Simulation summary

Calculations on the HF adsorbate on Cu(111) with r²SCAN+rVV10//rev-vdW-DF2 (remark: the same calculation in rev-vdW-DF2 missed its lab check) yield an adsorption energy (negative if bound) of -0.20 eV.
With RPBE-D3//r²SCAN+rVV10, we obtain for Zr(NEtMe)4 adsorbed on bare bixbyite In2O3(111) (undissociated, 0.56 molecules/nm²) (remark: not checked against measurements) an adsorption energy (negative if bound) of -2.38 eV.
Calculations on MoO₂Cl₂ at bare θ-TaN(0001) with Ta termination (undissociated, 1.12 molecules/nm²) with r²SCAN+rVV10 (remark: this method missed its lab check; partly dissociated, with a bond stretched by over 18%; the surface is metastable, as it has a lower form; at best metastable, as a reacted form is lower in r2SCAN+rVV10) yield an adsorption energy (negative if bound) of -7.11 eV.
Calculations on CH₃CH₂CH₂CH₃* on Al-terminated θ-CuAl₂(001) with optB88-vdW//rev-vdW-DF2 (remark: the same calculation in rev-vdW-DF2 missed its lab check) yield an adsorption energy (negative if bound) of -0.44 eV and a formation energy (against CH4(g) and H2(g)) of 1.52 eV.
Calculations on BuNH2 adsorbed on amorphous SiO2 with 4.1 OH per nm² (coverage 0.69 per nm², intact) with r²SCAN+rVV10 (remark: this method missed its lab check; one small patch, and a learned potential made the glass; the surface is metastable, as it has a lower form) yield an adsorption energy (negative if bound) of -1.31 eV.
Calculations on atomic Br adsorbed on Si-terminated NbSi2(10-12) with RPBE//rev-vdW-DF2 (remark: the same calculation in rev-vdW-DF2 missed its lab check) yield an adsorption energy (negative if bound) of -2.73 eV and a formation energy (against HBr(g) and H2(g)) of -1.14 eV.
Calculations on TiCl₄/(2×2)-O/Pt(111) with a quarter monolayer of fcc-site O (undissociated, 0.94 molecules/nm²) with rev-vdW-DF2 (remark: not checked against measurements; a bond of the surface opens) yield an adsorption energy (negative if bound) of -1.81 eV.
With r²SCAN+rVV10//rev-vdW-DF2, we obtain for CH₃F adsorbed on the Al-terminated Al₃Ta(110) surface (remark: the same calculation in rev-vdW-DF2 missed its lab check) an adsorption energy (negative if bound) of -0.33 eV and a formation energy (against CH4(g), HF(g) and H2(g)) of 0.88 eV.
Calculations on RuCp2 adsorbed on GaN(0001), with NH2 on three in four of the top Ga atoms and NH3 on the rest (undissociated, 0.95 molecules/nm²) with r²SCAN+rVV10 (remark: not checked against measurements; the slab has an unscreened polarization field) yield an adsorption energy (negative if bound) of -0.54 eV.
Calculations on AlMe3 adsorbed on bare amorphous HfO2 (undissociated, 0.84 molecules/nm²) with ωB97M-V//r²SCAN+rVV10 (remark: not checked against measurements; one small patch, and a learned potential made the glass; counts from the monomer, though the vapour can be largely dimers) yield an adsorption energy (negative if bound) of -2.60 eV.
With r²SCAN+rVV10, we obtain for adsorbed TaF₅ on clean CoSi₂(111) with a Si–Co–Si triple layer as the outermost layer (undissociated, 0.91 molecules/nm²) (remark: not checked against measurements; partly dissociated, with a bond stretched by over 18%; counts from the monomer, though the vapour can be largely dimers) an adsorption energy (negative if bound) of -1.60 eV.
Calculations on adsorption of H₂O on fluorinated anatase TiO₂(101) bearing 5.2 terminal and 5.2 bridging F per nm² (undissociated, 0.86 molecules/nm²) with rev-vdW-DF2//r²SCAN+rVV10 (remark: not checked against measurements) yield an adsorption energy (negative if bound) of -0.26 eV.